Calculated properties

Sn$_{2}$GeO$_{6}$ in No. 18 by r2SCAN+rVV10 => formation enthalpy -1.93 eV/atom
SrYSnSb$_{3}$ in No. 164 by r2SCAN+rVV10 => mean atomic volume 31.8 A^3/atom
HoCCl6 in P63/m by r2SCAN+rVV10 => mean atomic volume 31.5 A^3/atom
La$_{2}$NiFeO$_{6}$ in No. 14 by r2SCAN+U fit to orders => spin-wave bandwidth from exchange constants fitted to magnetic orderings 370 meV, Weiss temperature θ from a fit to spin-configuration energies 446 K, Curie temperature T$_{C}$ in the mean-field approximation (energy-mapping method) 614 K, spin stiffness D (fit to magnetic orderings) 98 meV Å²
NiP$_{2}$O$_{6}$ in No. 15 by r2SCAN+U => formation enthalpy -2.22 eV/atom
Ga$_{3}$Al$_{10}$O$_{17}$ in No. 12, element: Ga by DFT-r2SCAN => avg. screening shift (Ga 2p3/2) 1.11 eV
Mn$_{4}$Tl$_{3}$As$_{4}$ in No. 139 by DFT-r2SCAN => formation enthalpy -0.30 eV/atom
CaScIO6 in P-31c by diffusion Monte Carlo on cohesion (with LDA's fixed nodes) => E$_{coh}$ (DMC) 4.66 eV/atom
CoNi$_{3}$Si$_{8}$ (221) in No. 221, spin-paired calculation by DFT-r2SCAN => surface energy γ 1.49 J m⁻²
YGa$_{3}$O$_{6}$ in No. 137 by DFT-r2SCAN => ρ 6.37 g/cc, formation energy ΔE$_{cp}$ relative to the most competing phases 66 meV per atom, cohesive energy 5.48 eV/atom
Ta2MoFe6 in P63mc by DFT-r2SCAN => formation enthalpy -0.03 eV/atom
YCu$_{2}$Si in No. 194 by DFT-r2SCAN => mean atomic volume 16.5 A^3/atom
Cd$_{2}$BeTe$_{3}$ in No. 36, light: lamp, lifetime: 1, gap: HSE06, bands: semilocal by HSE06, with r2SCAN's spin-orbit correction => calculated absorber band gap in the cell 2.00 eV
AlGe$_{5}$Bi$_{2}$ in No. 1 by r2SCAN+rVV10 => net magnetic moment μ 0.00 μB/atom
Ni$_{2}$Pd$_{3}$ (0001) in No. 164 by DFT-r2SCAN => work function 4.64 eV
Co$_{3}$TiS$_{5}$ in No. 82 by r2SCAN+rVV10 => ρ 4.37 g/cc, formation energy ΔE$_{cp}$ relative to the most competing phases 84 meV per atom, cohesive energy 4.70 eV/atom, Fermi-level density of states 0.16 per eV per atom